DFT results

## AgPbBiSe3 in P21/m
r²SCAN+rVV10 results
electric field gradient V$_{zz}$ at Ag: -1.54 ×10²¹ V/m²
quadrupole asymmetry parameter for silver: 0.32
electric field gradient V$_{zz}$ at Pb: 14.0 ×10²¹ V/m²
quadrupole asymmetry parameter for lead: 0.27
electric field gradient V$_{zz}$ at Bi: -3.77 ×10²¹ V/m²
quadrupole asymmetry parameter for bismuth: 0.43

## H$_{2}$O$_{3}$Se in P2$_{1}$2$_{1}$2$_{1}$, no. 19
r²SCAN+rVV10 results
electric field gradient V$_{zz}$ at Se: -39.4 ×10²¹ V/m²
quadrupole asymmetry parameter for selenium: 0.26

## Ac$_{2}$NaSe$_{6}$U in R3, no. 146
r²SCAN+rVV10 results
electric field gradient V$_{zz}$ at Na: 0.24 ×10²¹ V/m²
quadrupole asymmetry parameter for sodium: 0.00
magnitude of e²qQ/h at the Na site: 0.607 MHz
highest nuclear quadrupole resonance frequency of sodium: 0.304 MHz

## C$_{15}$H$_{11}$AsOS$_{2}$ in Cc, no. 9
r²SCAN+rVV10 results
electric field gradient V$_{zz}$ at As: -25.5 ×10²¹ V/m²
quadrupole asymmetry parameter for arsenic: 0.24
magnitude of e²qQ/h at the As site: 191 MHz
highest nuclear quadrupole resonance frequency of arsenic: 96.6 MHz
electric field gradient V$_{zz}$ at O: 17.2 ×10²¹ V/m²
quadrupole asymmetry parameter for oxygen: 0.70

## CaLa$_{3}$Ru in Pmmm, no. 47
r²SCAN results
electric field gradient V$_{zz}$ at Ca: -1.31 ×10²¹ V/m²
quadrupole asymmetry parameter for calcium: 0.74
magnitude of e²qQ/h at the Ca site: 1.29 MHz
highest nuclear quadrupole resonance frequency of calcium: 0.261 MHz
electric field gradient V$_{zz}$ at Ru: -0.66 ×10²¹ V/m²
quadrupole asymmetry parameter for ruthenium: 0.78

## C$_{20}$H$_{36}$NiS$_{8}$ in P$\bar{1}$, no. 2
r²SCAN+rVV10 results
electric field gradient V$_{zz}$ at Ni: -10.5 ×10²¹ V/m²
quadrupole asymmetry parameter for nickel: 0.63
magnitude of e²qQ/h at the Ni site: 41.0 MHz
highest nuclear quadrupole resonance frequency of nickel: 21.8 MHz

## MgRu$_{2}$Y$_{2}$ in Immm, no. 71
r²SCAN results
electric field gradient V$_{zz}$ at Y: -4.14 ×10²¹ V/m²
quadrupole asymmetry parameter for yttrium: 0.58
electric field gradient V$_{zz}$ at Mg: 2.58 ×10²¹ V/m²
quadrupole asymmetry parameter for magnesium: 0.67
magnitude of e²qQ/h at the Mg site: 12.4 MHz
highest nuclear quadrupole resonance frequency of magnesium: 3.46 MHz

## PtRuSc$_{2}$ in P4/mmm, no. 123
r²SCAN results
electric field gradient V$_{zz}$ at Sc: 1.24 ×10²¹ V/m²
quadrupole asymmetry parameter for scandium: 0.00
magnitude of e²qQ/h at the Sc site: 6.58 MHz
highest nuclear quadrupole resonance frequency of scandium: 1.41 MHz
electric field gradient V$_{zz}$ at Ru: 2.55 ×10²¹ V/m²
quadrupole asymmetry parameter for ruthenium: 0.00

## C$_{17}$H$_{14}$O$_{5}$S in P$\bar{1}$, no. 2
r²SCAN+rVV10 results
electric field gradient V$_{zz}$ at S: 8.39 ×10²¹ V/m²
quadrupole asymmetry parameter for sulfur: 0.12
magnitude of e²qQ/h at the S site: 14.1 MHz
highest nuclear quadrupole resonance frequency of sulfur: 7.06 MHz

## Cu$_{2}$Ga$_{3}$NiSc$_{2}$Zr in Amm2, no. 38
r²SCAN results
electric field gradient V$_{zz}$ at Cu: 2.96 ×10²¹ V/m²
quadrupole asymmetry parameter for copper: 0.41
magnitude of e²qQ/h at the Cu site: 15.7 MHz
highest nuclear quadrupole resonance frequency of copper: 8.08 MHz

## Bi$_{2}$PdRuZr$_{2}$ in I$\bar{4}$2d, no. 122
r²SCAN results
electric field gradient V$_{zz}$ at Zr: -3.56 ×10²¹ V/m²
quadrupole asymmetry parameter for zirconium: 0.87
magnitude of e²qQ/h at the Zr site: 15.1 MHz
highest nuclear quadrupole resonance frequency of zirconium: 4.09 MHz
electric field gradient V$_{zz}$ at Ru: 0.56 ×10²¹ V/m²
quadrupole asymmetry parameter for ruthenium: 0.00

## MnO$_{6}$TeTl in P312, no. 149
r²SCAN results
electric field gradient V$_{zz}$ at Te: 4.29 ×10²¹ V/m²
quadrupole asymmetry parameter for tellurium: 0.01
electric field gradient V$_{zz}$ at O: -10.1 ×10²¹ V/m²
quadrupole asymmetry parameter for oxygen: 0.67
magnitude of e²qQ/h at the O site: 6.28 MHz
highest nuclear quadrupole resonance frequency of oxygen: 1.75 MHz

## CsF$_{2}$O$_{2}$P in Pnma, no. 62
r²SCAN results
electric field gradient V$_{zz}$ at Cs: 2.78 ×10²¹ V/m²
quadrupole asymmetry parameter for cesium: 0.79
magnitude of e²qQ/h at the Cs site: 0.230 MHz
highest nuclear quadrupole resonance frequency of cesium: 0.046 MHz
electric field gradient V$_{zz}$ at P: -10.4 ×10²¹ V/m²
quadrupole asymmetry parameter for phosphorus: 0.46

## At$_{2}$O$_{6}$Zn in P2$_{1}$, no. 4
r²SCAN results
electric field gradient V$_{zz}$ at Zn: -3.19 ×10²¹ V/m²
quadrupole asymmetry parameter for zinc: 0.78
magnitude of e²qQ/h at the Zn site: 9.42 MHz
highest nuclear quadrupole resonance frequency of zinc: 2.58 MHz

## Ba$_{2}$KN$_{4}$Re in P2$_{1}$, no. 4
r²SCAN results
electric field gradient V$_{zz}$ at K: -2.23 ×10²¹ V/m²
quadrupole asymmetry parameter for potassium: 0.55
magnitude of e²qQ/h at the K site: 3.25 MHz
highest nuclear quadrupole resonance frequency of potassium: 1.71 MHz
electric field gradient V$_{zz}$ at Re: 11.1 ×10²¹ V/m²
quadrupole asymmetry parameter for rhenium: 0.48

## Rb3Ag2SnCl9 in P-3m1
r²SCAN+rVV10 results
electric field gradient V$_{zz}$ at Ag: 1.93 ×10²¹ V/m²
quadrupole asymmetry parameter for silver: 0.00
electric field gradient V$_{zz}$ at Sn: 0.32 ×10²¹ V/m²
quadrupole asymmetry parameter for tin: 0.00

## Br$_{6}$F$_{2}$Os in P2$_{1}$/c, no. 14
r²SCAN+rVV10 results
electric field gradient V$_{zz}$ at F: 11.6 ×10²¹ V/m²
quadrupole asymmetry parameter for fluorine: 0.08

## Ga$_{5}$GePt$_{3}$ in C2/c, no. 15
r²SCAN results
electric field gradient V$_{zz}$ at Ge: -1.20 ×10²¹ V/m²
quadrupole asymmetry parameter for germanium: 0.72
magnitude of e²qQ/h at the Ge site: 5.70 MHz
highest nuclear quadrupole resonance frequency of germanium: 0.909 MHz

## C24H12I4N2 in P-1
r²SCAN+rVV10 results
electric field gradient V$_{zz}$ at N: -8.10 ×10²¹ V/m²
quadrupole asymmetry parameter for nitrogen: 0.21
magnitude of e²qQ/h at the N site: 4.01 MHz
highest nuclear quadrupole resonance frequency of nitrogen: 3.22 MHz

## Mg$_{2}$O$_{7}$Te$_{2}$ in Cm, no. 8
r²SCAN results
electric field gradient V$_{zz}$ at Mg: -1.00 ×10²¹ V/m²
quadrupole asymmetry parameter for magnesium: 0.31
magnitude of e²qQ/h at the Mg site: 4.82 MHz
highest nuclear quadrupole resonance frequency of magnesium: 1.42 MHz

## Co2InGa in P4/mmm
r²SCAN results
electric field gradient V$_{zz}$ at Co: -1.87 ×10²¹ V/m²
quadrupole asymmetry parameter for cobalt: 0.87
magnitude of e²qQ/h at the Co site: 19.0 MHz
highest nuclear quadrupole resonance frequency of cobalt: 3.74 MHz
electric field gradient V$_{zz}$ at In: -0.64 ×10²¹ V/m²
quadrupole asymmetry parameter for indium: 0.47

## Nb$_{4}$Ta$_{4}$V in I4/mmm, no. 139
r²SCAN results
electric field gradient V$_{zz}$ at Ta: 1.93 ×10²¹ V/m²
quadrupole asymmetry parameter for tantalum: 0.03
magnitude of e²qQ/h at the Ta site: 148 MHz
highest nuclear quadrupole resonance frequency of tantalum: 31.8 MHz
electric field gradient V$_{zz}$ at Nb: 0.50 ×10²¹ V/m²
quadrupole asymmetry parameter for niobium: 0.28

## Cu$_{2}$I$_{4}$RbTl in I222, no. 23
r²SCAN+rVV10 results
electric field gradient V$_{zz}$ at Rb: 1.93 ×10²¹ V/m²
quadrupole asymmetry parameter for rubidium: 0.60
magnitude of e²qQ/h at the Rb site: 6.23 MHz
highest nuclear quadrupole resonance frequency of rubidium: 3.30 MHz
electric field gradient V$_{zz}$ at Tl: -5.15 ×10²¹ V/m²
quadrupole asymmetry parameter for thallium: 0.05

## β-CoO$_{4}$S
r²SCAN+U results
electric field gradient V$_{zz}$ at Co: 7.85 ×10²¹ V/m²
quadrupole asymmetry parameter for cobalt: 0.84
magnitude of e²qQ/h at the Co site: 79.7 MHz
highest nuclear quadrupole resonance frequency of cobalt: 15.8 MHz
electric field gradient V$_{zz}$ at S: 0.99 ×10²¹ V/m²
quadrupole asymmetry parameter for sulfur: 0.80